{"formula": "TiAl (titanium aluminide)", "sg": "P21/m, No. 11", "xc": "DFT (LDA)", "remark": "doubtful", "Fermi-surface average of vF [10⁵ m/s]": 2.197}
{"formula": "MgCd2Zn2Se5", "sg": "Imm2, No. 44", "xc": "DFT-r2SCAN", "computed energy band gap [eV]": 1.58}
{"formula": "Zn4LaCd", "sg": "P4/mmm", "xc": "OFR2", "computed energy band gap [eV]": 0.00}
{"formula": "Ga7NAs6", "sg": "R3", "xc": "DFT-PBEsol", "remark": "doubtful: the gap is so narrow that the bands may be inverted", "mh* (harmonic average over directions) [m0]": 0.056}
{"formula": "GaAl3P3Sb", "sg": "P3m1, No. 156", "xc": "rev-vdW-DF2", "bulk modulus K [GPa]": 69}
{"formula": "GaAl3N3As", "sg": "P3m1, No. 156", "xc": "r2SCAN+rVV10", "heat of formation [eV/atom]": -1.04}
{"formula": "CsKSeF6", "sg": "P312, No. 149", "xc": "PBEsol+D3(BJ)", "computed energy band gap [eV]": 4.54}
{"formula": "NbTaCN", "sg": "P31m", "xc": "DFT-PBEsol", "remark": "without LO-TO splitting", "highest optical phonon frequency at Γ [cm^-1]": 795}